First-principles data

1. N-decorated O vacancy near the interface of amorphous Al2O3 on amorphous InGa3Zn2O8, in the amorphous InGa3Zn2O8, 0.8 Å away from interface 2: TASK (remark: one site in one model; a metastable level in HSE06; the glass itself may hold the carrier; includes a wider rearrangement of the stack; the same calculation in HSE06 missed its lab check) transition level above valence band of amorphous InGa3Zn2O8 (+3/+2) 0.38 eV, transition level above valence band of amorphous InGa3Zn2O8 (+2/+1) 0.19 eV
2. H interstitial near the amorphous HfO2/amorphous InGa3Zn2O8 interface, depth of 0.9 Å in amorphous InGa3Zn2O8 from interface 1, 1 O neighbor(s) in charge state +1, 1 O neighbor(s) in charge state -1: r²SCAN (remark: one site in one model; one charge is only metastable; includes a wider rearrangement of the stack; the H stays a proton, with its electrons on the stack's own atoms; the same calculation in HSE06 missed its lab check) transition level above valence band of amorphous InGa3Zn2O8 (+1/0) 4.14 eV, transition level above valence band of amorphous InGa3Zn2O8 (+1/-1) 3.02 eV